Calculated properties

DFT (r2SCAN) predicts that a (110)-oriented surface of cubic Co₂GaNb [Fm3̄m, no. 225] (thickness t = 8.3 Å) has a magnetic moment of 0.39 μB/atom. DFT (LDA) gives a slab cut parallel to the (001) plane of Ba₃CuPd₃ (slab thickness of about 15 Å, indexed in the ordered cell, Pd atoms nearest the surface replaced with Pt) a density of states within about 0.2 eV of the Fermi level of 0.317 states/eV per atom. vdW-DF2 gives S substituting for O (site 4 of 4) in orthorhombic O₇Si₂SrV [Cmcm, no. 63] (1 out of 28) a net spin moment of the cell of 4.001 μB and a largest spin moment on one atom of 0.959 μB. DFT (r2SCAN) predicts that neutral interstitial Zr in hexagonal HfNSnZr [P6̄m2, no. 187] (supercell of 32 atoms) has a density of states within about 0.4 eV of the Fermi level of 0.420 states/eV per atom. DFT (r2SCAN) gives monoclinic Al₃AsBGa₂Sb₅ [Cm, no. 8] a density of 4.831 g/cm³, a mean distance to the nearest neighbour of 2.479 Å, a lattice constant a of 21.74 Å, a lattice constant b of 4.191 Å, a lattice constant c of 7.314 Å and a β of the conventional cell of 109.3 °. hybrid DFT (HSE06) gives the (110) surface of CaLaS2 [P4/mmm] (11.5 Å film) a work function of 1.75 eV. hybrid DFT (HSE06) predicts that Sn substituting for Sb (8-fold site) in CaZn2Sb2 [Amm2] (1 in 12) has a density of states within about 0.4 eV of the Fermi level of 0.172 states/eV per atom. DD-r2SCANH predicts that CsRb2Ag3AsP [R3m] has a calculated band gap of 2.33 eV. optB88-vdW gives a (110)-oriented surface of tetragonal C₃Hf₂V [I4/mmm, no. 139] (thickness t = 9.0 Å) a work function of 3.78 eV. PET-OMAD-S (machine-learned potential) gives tetragonal Al₂Se₄Te [I4/m, no. 87] a volume of 25.0 Å³/atom. hybrid DFT (HSE06) predicts that a (100)-oriented surface of tetragonal CdNaPS₄ [I4̄, no. 82] (thickness t = 12.8 Å) has an ionization potential of 6.77 eV. r2SCAN+SOC predicts that Ti substituting for Sc in tetragonal InRu₃Sc₄ [P4/mmm, no. 123] (1 out of 16) (remark: doubtful: it includes the strain energy of another functional's geometry) has a substitution energy of 0.00 eV.